Simulation summary

Q: What does LDA give for a Ca dopant on a Pt site in MoPt2-type WPt2 (5.56% Ca)?
A: The electronic density of states near the Fermi level (within about 0.4 eV) is 0.598 states/eV per atom.

Q: What does vdW-DF-cx give for the La5Ga2(001) surface (space group C2/c, #15) (8.7 Å film)?
A: The WF is 1.72 eV.